DFT results

Calculations on orthorhombic LiN3Si2 in Cmc21 with DFT-r2SCAN yield a zero-field quadrupolar resonance frequency ν_NQR for Li-7 of 0.069 MHz and a lithium-7 quadrupolar coupling of 0.121 MHz.
With DFT-r2SCAN, we obtain for orthorhombic Ba2F2LiN in Immm a zero-field quadrupolar resonance frequency ν_NQR for Li-7 of 0.334 MHz and a lithium-7 quadrupolar coupling of 0.668 MHz.
Calculations on alpha-lithium nitridoborate with DFT-r2SCAN yield a zero-field quadrupolar resonance frequency ν_NQR for Li-7 of 0.281 MHz and a lithium-7 quadrupolar coupling of 0.559 MHz.
Calculations on monoclinic F3LiN2Sr4 in C2/m with DFT-r2SCAN yield a zero-field quadrupolar resonance frequency ν_NQR for Li-7 of 0.366 MHz and a lithium-7 quadrupolar coupling of 0.732 MHz.